Calculated properties

We ran WC on a neutral missing In atom (V_In) (site 2 of 8) in ordered InP0.625Sb0.375 [Cm] (vs. pure elements, 32 atoms/cell) (remark: doubtful: it includes the strain energy of another functional's geometry) and found that its E_f is 1.58 eV.

When a neutral Th vacancy in ThSi2 [P6/mmm] (24-atom cell) is calculated with HSE06 (remark: doubtful), the N(E) within ~0.4 eV of EF is 0.473 states/eV per atom.

We ran r2SCAN+D3(BJ)-ATM on a Sb-on-Te substitution (Sb_Te) (4-fold site) in BaMgTe2O7 [Ama2] (1 out of 12) and found that its net spin magnetisation per cell is 1 Bohr magnetons and its largest local magnetic moment (spin contribution) is 0.150 Bohr magnetons.

We ran r2SCAN+D3(BJ) on a neutral O interstitial in CdZn5SeTe5 [P3m1] (48-atom cell, from the pure elements) and found that its E_f is -0.36 eV.

We ran SevenNet-0 (machine-learned potential) on Sc4S5Se [C2/m] and found that its lowest Γ-point phonon frequency excluding acoustic modes (imaginary reported as negative) is 81.41 cm^-1.

When the (100) surface plane of ZrNbGa [I4/mmm] (3.8 Å thin film) is calculated with HSE12s, the N(E) within ~0.2 eV of EF is 1.116 states/eV per atom.

We ran rVV10 on an ultrathin sheet of ordered Hf0.5Ti0.5S0.5Se1.5 [C2/m] (number of layers: 1) and found that its work function is 5.52 eV.

When the (100) surface plane of Hf2TiNbN4 [I-4m2] (8.8 Å thin film) is calculated with HSE06, the calculated energy gap is 0.00 eV.

We ran r²SCAN on Nb4FeP [P4/mcc] and found that its a-axis lattice constant is 6.081 Å and its lattice parameter c is 5.102 Å.

We ran PBEsol on ordered Ga0.5Al0.5Sb [Pmn2_1] and found that its harmonic mean of the directional hole effective masses is 0.121 m₀, its modulus of rigidity (Hill average) is 29.70 GPa, its Young's modulus E in the Hill approximation is 75.05 GPa, its isotropic Poisson ratio (VRH) is 0.264 and its empirically estimated Vickers hardness is 4.484 GPa. When Ga0.5Al0.5Sb (alloy, F-43m) is measured, the Knoop hardness is 335 kgf/mm², or 3.29 GPa (polycrystal).

We ran r2SCAN+rVV10 on an Au-on-Ag substitution (Au_Ag) in Co3Ag [P-6m2] (1 out of 9) (remark: doubtful: it includes the strain energy of another functional's geometry) and found that its energy of substitution is -0.36 eV.

We ran WC on a thin (100)-oriented layer of Pd2Au2Bi (approximately 14 Å thick, indexed in the ordered unit cell, with Ag on the outermost Au sites) and found that its N(E) within ~0.2 eV of EF is 0.490 states/eV per atom.

When the (001) surface of Hf6MnZn5 [Immm] (20.5 Å film) is calculated with r2SCAN+rVV10, the work function is 4.52 eV.

When a neutral Re interstitial in Rb2ReBr6 [Fm-3m] (36-atom cell) is calculated with r2SCAN+rVV10 (remark: not the ground state), the net spin magnetisation per cell is 9 Bohr magnetons and the largest local magnetic moment (spin contribution) is 2.173 Bohr magnetons.

We ran HSE06 on the (100) surface plane of MnAu2Ag [I-4m2] (6.0 Å thin film) and found that its total magnetic moment per atom is 1.19 μB per atom.

We ran r²SCAN on a neutral missing Ni atom (V_Ni) (8-fold site) in Ni5Ge3 [P6_3/mcm] (cell size N_atoms = 32) and found that its average outward displacement of the defect's nearest neighbors is -0.075 Å and its maximum atomic displacement in the host lattice is 0.111 Å.

We ran r2SCAN+D3(BJ) on AlGaTe5 [I-4] and found that its E_f is -0.34 eV per atom.

We ran r²SCAN on the (110) surface plane of ordered Hf0.75Zr0.25C [P4/mmm] (9.2 Å thin film) and found that its N(E) within ~0.2 eV of EF is 0.136 states/eV per atom.

We ran r2SCAN+rVV10 on a Cd-on-Sc substitution (Cd_Sc) in BaSc2Te4 [Cmcm] (1 out of 8) and found that its calculated width of the largest electronic gap close to EF is 0.497 eV and its calculated ε(lowest unoccupied) − ε(highest occupied) is 0.000 eV.

When the (100) surface plane of PbFCl-type NdSF (5.8 Å thin film) is calculated with HSE12, the largest local magnetic moment (spin contribution) is 2.973 Bohr magnetons.

We ran r2SCAN50 on Na2CoSnO4 [P2/m] and found that its calculated width of the largest electronic gap close to EF is 6.517 eV, its calculated ε(lowest unoccupied) − ε(highest occupied) is 6.517 eV and its largest local magnetic moment (spin contribution) is 2.783 Bohr magnetons.

When Ag2SeS3 [Cc] is calculated with MS1, the harmonic mean of the directional hole effective masses is 0.944 m₀.

We ran BEEF-vdW on a Sn-on-Sb substitution (Sn_Sb) (site 4 of 4) in Ga5AlAs2Sb4 [Pmm2] (1 out of 8) (remark: doubtful) and found that its energy of substitution is 0.75 eV.

We ran SevenNet-l3i5 (machine-learned potential) on AgBF5 [P4/n] and found that its E_f is -2.15 eV per atom.